We ran r2SCAN+D3(BJ) on the trigonal IrCuK2H6 (11-20) surface (space group P-3m1) (5.6-Å-thick slab) and found that its theoretical minimum direct energy gap is 2.328 eV. When a sheet of monoclinic ordered PtSe1.8Te0.2 (space group Cm) (2 ML) is calculated with HSE06+D3(BJ), the theoretical minimum direct energy gap is 0.897 eV. When the (100) surface of KNaLaNbO5 (space group P4/nmm) (8.6 Å film) is calculated with HSE06, the theoretical minimum direct energy gap is 4.088 eV. When the rhombohedral ordered Cd0.8Zn0.2Se (11-20) surface (space group R3m) (8.5-Å-thick slab) is calculated with optPBE-vdW, the theoretical minimum direct energy gap is 1.370 eV. When SnGeSb4Te8 (space group C2/m) is calculated with rev-vdW-DF2 (remark: doubtful: the gap is so narrow that the bands may be crossed or inverted), the theoretical minimum direct energy gap is 0.113 eV. We ran GGA-PBEsol on the orthorhombic Al3GaInSb5 (010) surface (space group Imm2) (8.8-Å-thick slab) and found that its theoretical minimum direct energy gap is 0.721 eV. When the tetragonal CuNa2CsS2 (100) surface (space group I4/mmm) (4.9-Å-thick slab) is calculated with HSE06, the theoretical minimum direct energy gap is 2.441 eV. We ran GGA-PBEsol on the (100) surface of CdHg4SSe4 (space group Imm2) (8.6 Å film) and found that its theoretical minimum direct energy gap is 0.646 eV. When the tetragonal zinc(II) bromide (110) surface (space group I-42d) (10.2-Å-thick slab) is calculated with GGA-PBEsol, the theoretical minimum direct energy gap is 3.119 eV. When a sheet of monoclinic ZrCu2S3 (space group P21/m) (2 ML) is calculated with HISS (remark: doubtful: the cells may differ in a second way, such as a distortion that only some of them made, so their differences needn't come from the stated change), the theoretical minimum direct energy gap is 1.761 eV. When the trigonal Al3GaAsSb3 (11-20) surface (space group P3m1) (10.7-Å-thick slab) is calculated with LDA, the theoretical minimum direct energy gap is 0.947 eV. We ran HSE06+D3(BJ) on a sheet of Re2S3Se (space group P-1) (1 layer) and found that its theoretical minimum direct energy gap is 1.909 eV.